Simulation summary

| Compound | Symmetry | Theory | Remark | Result | experiment |
|---|---|---|---|---|---|
| Al₂InRh₃ | P4/mmm, #123 | r2SCAN | - | energy of formation -0.9 eV per atom | - |
| CuPt-ordered Ga2SbAs | R3m | r2SCAN+rVV10 | - | net moment 0.0 μB per atom | - |
| BePt₂Li | Fm3̄m, #225 | r2SCAN | - | energy of formation -0.7 eV per atom | - |
| W₁₁HfLu₇SbO₄₈ | P1, #1 | HSE06 | - | calculated band gap with spin-orbit coupling 4.95 eV | - |
| NiSr₂O₄ | I4/mmm, #139 | r2SCAN+U | - | net moment 0.0 μB per atom | - |
| Zn4Be3H4Te5 | P-4 | r2SCAN+rVV10 | - | volume 21 Å³ per atom | - |
| (010) Mn₈Ca₇Si₁₇O₄₈ surface | P1, #1 | r2SCAN+U | - | surface energy 1.0 J/m² | - |
| RuNb₃ | Fm3̄m, #225 | r2SCAN | - | energy of formation -0.2 eV per atom | - |
| Ho₃Sb₅O₁₂ | I4̄3m, #217 | r2SCAN | 4f moments left out | net moment 0.0 μB per atom | - |
| HfSc₃N₃ | Pm3̄m, #221 | r2SCAN | - | volume 13 Å³ per atom | - |
| (011̄2) Ga₂AgNaO₄ surface | P3̄m1, #164 | r2SCAN | - | ionization potential 5.0 eV | - |
| As2S3 | P63cm | r2SCAN+rVV10 | - | shear modulus 11 GPa; Young's modulus 26 GPa | As2S3 (amorphous): shear modulus = 6.24 GPa (glass, listed for glass transition range), Young's modulus = 15.9 GPa (298 K) |
| gamma-InSe | R3m | the study of doping limits (r2SCAN+rVV10, against HSE06's band edges) | - | p-type doping limit above the valence-band top -0.38 eV | - |
| W₄VAs | I4/mmm, #139 | r2SCAN | - | density 14.26 g/cm³; energy above competing phases 104 meV/atom; cohesive energy 6.68 eV/atom; states at Fermi level 0.49 per eV per atom | - |
| TiVCo2SnBi | P-4m2 | r2SCAN | - | bulk modulus 148 GPa | - |
| Hf₁₁PdN₁₆ | P2, #3 | r2SCANh | - | calculated band gap with spin-orbit coupling 0.72 eV; density 12.34 g/cm³; energy above competing phases 220 meV/atom | - |